Calculated properties

1. amorphous Si2N2O, reaction Si-O + HCl → Si-Cl + H-O of one molecule with one Si-O bond, at one 1.6 Å bond picked as typical, with the attacked Si bonded to 3 O and 1 N, and the leaving O to 2 Si at an angle of 145° to the bond: rev-vdW-DF2 on r²SCAN+rVV10 geometries (remark: barely checked against measurements; a learned potential made the glass; other bonds change too; probably about 0.2 eV too low, to judge by coupled cluster on molecules; the attacked bond doesn't fully break) ETS (vs. free gas + empty glass) 3.13 eV, activation barrier ΔE‡ referenced to the molecule's most stable precursor state at the bond 1.16 eV
2. (100)-(2×1) Si0.5Ge0.5 with a single H on each dimer atom, having adsorbed 1.6 HCl per nm², reaction HCl(g) → HCl(surface, split or whole), 1.23 nm^2 surface supercell: r²SCAN+rVV10 (remark: this method missed its lab check on metals; a rebuilt layer, which a real surface needn't reach; one random arrangement of the alloy) mean ΔE_rxn from zero up to this coverage -0.97 eV, mean ΔE_rxn from 0.8 nm⁻² up to this coverage -0.96 eV
3. Pt_W defect 1.5 Å below the W(100) surface: r²SCAN+rVV10 on rescaled rev-vdW-DF2 geometries (remark: the same calculation in rev-vdW-DF2 missed its lab check on pure metals) Pt_W defect formation energy with chemical potentials from solid Pt and solid W 0.57 eV, ΔE_seg (this site minus the equivalent site at 4.6 Å depth) -0.26 eV
4. gaseous Nb(OMe)2⁻, triplet, anion of: dimethoxoniobium: ωB97X-D3(BJ) ZPE correction 2.230 eV
5. am-HfO2 with 6.7 F per nm² of surface, reaction Hf(C2H5)3* + F* + C2H6(g) → Hf(C2H5)4* + HF(g) at a top Hf atom (originally bonded to 5 F and 1 O), 1.19 nm^2 surface supercell: r²SCAN+rVV10 (remark: not checked against measurements; a state may be metastable; one patch of a glass that a learned potential made; the surface is metastable, as it has a lower form) ligand uptake energy (negative = exothermic) 3.44 eV
6. N-terminated ε-TaN(10-11) with one Ta atom 0.6 Å below the surface replaced by Ge, germanium relaxes away from the ideal site: r²SCAN+rVV10 on rescaled rev-vdW-DF2 geometries (remark: the same calculation in rev-vdW-DF2 missed its lab check on pure metals; reference state: metastable, as a structure with a displaced host atom lies lower) ΔE_seg (this site minus the equivalent site at 3.7 Å depth) -4.28 eV
7. non-crystalline In–Ga–Zn oxide with [In]:[Ga]:[Zn] = 2:1:3, O atom (bonded to 1 In, 1 Ga and 1 Zn; 3.67 Å from the defect) at an O vacancy (charge 0; the missing O was bonded to 2 In, 1 Ga and 1 Zn; nearest metals Ga at 1.7 Å, In at 2.1 Å, In at 2.4 Å, Zn at 2.7 Å and Zn at 2.9 Å): LAK on r²SCAN geometries (remark: such values missed their lab check; a learned potential made the glass; it may ionize in a larger cell) ¹⁷O quadrupolar coupling constant C_Q 3.69 MHz
8. Cu_i in a-C:H with 36 at.% H, electron chemical potential at midgap: r²SCAN+rVV10 on r²SCAN geometries (remark: not checked against measurements; the glass is a bond-switching model) energetically favored charge state 0.00 e
9. electron-induced loss of a singly charged iodine cation from gas-phase SiFBr2I leaving neutral SiFBr2 and 2 free electrons: r²SCAN-D4//ωB97X-D3(BJ) (remark: not checked against measurements) thermochemical reaction threshold ΔE(0 K) 13.37 eV
10. β-Si3N4(0001) terminated with 6.0 NH2 and 6.0 NH groups per nm², reaction N-H* + WCl5 → N-WCl4* + HCl (first ligand exchange), periodic surface cell, 1.50 nm²: rev-vdW-DF2//r²SCAN+rVV10 (remark: not checked against measurements; includes a rearrangement after desorption; other bonds change too) desorption energy of the gas-phase product -0.68 eV
11. clean Si(001)-2×1, strained by −3.0% in its plane, reaction GeH4(g) → GeH3* + H* (dissociative adsorption) at the two atoms of one dimer (bare Si and bare Si), 2.22 nm² cell: r²SCAN+rVV10 (remark: this method missed its lab check on barriers) activation energy from the adsorbed state 0.39 eV, relative energy of the transition state (zero = separated reactants) -0.07 eV, reverse barrier 2.28 eV
12. reaction AlCl* + H* → Al* + HCl* on Al/Sc-terminated Al3Sc(111): harmonic transition-state theory on rev-vdW-DF2 (remark: this method missed its lab check on barriers; only an estimate, as no saddle converged) log10 of the forward rate coefficient in s⁻¹ per surface site at 200 °C, for unit coverages of the reactants -4.4, log10 of the forward rate coefficient in s⁻¹ per surface site at 300 °C, for unit coverages of the reactants -1.2, log10 of the forward rate coefficient in s⁻¹ per surface site at 400 °C, for unit coverages of the reactants 1.1, log₁₀(k_−1/s⁻¹), reverse step, per site with θ = 1 for each reacting adsorbate, T = 300 °C 12.7
13. the reaction Mo(CH3C(CH2)(CH3)N)((CH3)3CN)* → Mo((CH3)3CN)* + CH3C(CH2)(CH3)N* on Mo/N-terminated β-Mo2N(001): harmonic transition-state theory on RPBE//rev-vdW-DF2 (remark: the program warned about an electronic state) log10 of the forward rate constant in s⁻¹ at 200 °C -4.9, log10 of the forward rate constant in s⁻¹ at 300 °C -1.7, log10 of the forward rate constant in s⁻¹ at 400 °C 0.5, log₁₀(k_−1/s⁻¹), reverse step, per site with θ = 1 for each reacting adsorbate, T = 300 °C 9.1
14. gas-phase reaction Ta(SiMe3)Cl4 → TaCl4 + SiMe3: r²SCAN-D4//PBE0-D3(BJ) (remark: not checked against measurements) BDE at 298 K 187.0 kJ/mol
15. α-cristobalite SiO2(101) surface with 4.9 single silanols/nm², etch step (*O)3HfF + HCl(g) → (*O)2HfClF···*OH (HCl adding across the Hf-O back bond; Hf in place of the reacting Si atom), supercell cross-section 1.63 nm²: transition-state theory on r²SCAN+rVV10 (remark: this method missed its lab check on barriers; a lower adsorbed state, with the proton already passed, may exist) log10 of the forward rate constant (s⁻¹) at 25 °C, starting from the adsorbed reactant 8.9, log10 of the forward rate constant (s⁻¹) at 250 °C, starting from the adsorbed reactant 10.3, log10 of the forward rate constant (s⁻¹) at 600 °C, starting from the adsorbed reactant 11.0
16. the reaction cyclo[CCCHCHCHCH]* → CHCHCHCCCH* on Si-terminated hexagonal MoSi2(10-11): rev-vdW-DF2 transition-state C–C bond length for the bond being broken 2.18 angstrom, magnitude of the TS imaginary frequency with the slab atoms held fixed 287 1/cm, net adsorbate charge at the transition state from Bader analysis -3.04 e, ZPE(TS) − ZPE(reactant state) -0.12 eV
17. amorphous Al2O3 surface bearing 7.2 OH groups per nm², inhibitor layer of 1,2,4-triazole (bound by triazole + OH* → C2H2N3* + H2O), simulation cell cross-section 1.11 nm²: rev-vdW-DF2//r²SCAN+rVV10 (remark: r2SCAN+rVV10 missed its lab check on layers' densities and losses; another form might fill its gaps; one patch of a glass that a learned potential made; sensitive to the site; some protons have moved; the slab has a lower form) reaction energy per newly adsorbed molecule as the surface density rises from 1.8 to 2.7 molecules/nm² -0.35 eV, reaction energy per newly adsorbed molecule as the surface density rises from 2.7 to 3.6 molecules/nm² 0.16 eV
18. barium cadmium arsenide Ba3Cd2As4 in C2/m, r2SCAN-relaxed structure, b < c < a: r2SCAN meta-GGA (remark: without dispersion, so weakly bound layers or chains may lie too far apart; its Fermi surface is small, so slight doping could change this greatly; it has a gap, or nearly one, in some functional, so may be no metal) constant-mean-free-path ρλ (harmonic mean over the three principal axes) 264 ×10⁻¹⁶ Ω m²
19. bare Ru(0001), C atom (bonded to 3 H and C; one of 2 alike) of intact adsorbed AlMe2(OiPr), coverage 0.99 per nm²: RPBE ΔSCF on r²SCAN+rVV10 geometries (remark: not checked against measurements; at best metastable, as a reacted form is lower) core-level C 1s binding-energy shift (relative to C bonded to 3 H and C in gaseous AlMe2(OiPr), after adding the adsorbate-free surface's work function) -0.61 eV
20. Hf0.5Zr0.5O2:Sr (Pca2₁, 6.25% cation-site substitution, 3.12% of O sites vacant for charge balance), 0 GPa, Hf15Zr15Sr2O62 quasirandom supercell, single configuration: DFT-LDA mean static relative permittivity at constant strain 23.1, clamped static relative permittivity along a (long axis) 20.5, b-axis static k value at fixed strain 23.6, static dielectric tensor component ε33 at fixed strain, with 3 along the polar axis c 25.1
21. gas-phase dissociative ionization e⁻ + InF3(py) → InF2(py) + F⁺ + 2 e⁻, py: pyridine: B2GP-PLYP-D3(BJ)//ωB97X-D3(BJ) (remark: not checked against measurements) thermochemical reaction threshold ΔE(0 K) 22.17 eV
22. Tc–Ru pair (neutral atoms, isolated), lowest state found, V(r)/(Z_1Z_2e²/4πε_0r): scalar-relativistic r²SCAN (remark: not checked against measurements; r2SCAN's free Tc atom has a configuration that isn't the lowest in CCSD(T)) V(r)/[Z₁Z₂e²/(4πε₀r)] at a separation of 1 Å 0.00665, V(r)/[Z₁Z₂e²/(4πε₀r)] at a separation of 1.1 Å 0.00431, V(r)/[Z₁Z₂e²/(4πε₀r)] at a separation of 1.2 Å 0.00274, V(r)/[Z₁Z₂e²/(4πε₀r)] at a separation of 1.3 Å 0.00167, V(r)/[Z₁Z₂e²/(4πε₀r)] at a separation of 1.4 Å 0.000954, V(r)/[Z₁Z₂e²/(4πε₀r)] at a separation of 1.5 Å 0.000475
23. Si-doped, O-deficient polar orthorhombic Pca2_1 HfO2 with Si on 6.25% of cation sites and uncompensated vacancies on 3.12% of O sites, zero stress, single Hf30Si2O62 SQS cell, homogeneous polarization switching with polar and spacer layers interchanged: HSE06 on r²SCAN+rVV10 geometries (remark: not checked against measurements) switching barrier Eb 59.3 meV per formula unit
24. non-crystalline In–Ga–Zn oxide with [In]:[Ga]:[Zn] = 10:1:1, Ga atom (neighbours O at 1.79, 1.84 and 1.85 Å; H at 1.63 Å; nearest metal In at 3.11 Å; 1.63 Å from the defect) at an O vacancy holding one H (charge +1; as H on metal; the missing O was bonded to 2 In and 1 Ga; nearest metals Ga at 2.0 Å, In at 2.4 Å, In at 2.7 Å, In at 3.1 Å and In at 3.3 Å): r²SCAN ΔSCF (remark: not checked against measurements; a learned potential made the glass; without the cell's charged background, about 0.2 eV higher per unit of positive charge) Ga 2p core-level shift (CLS) from the mean Ga binding energy in the pristine film 0.07 eV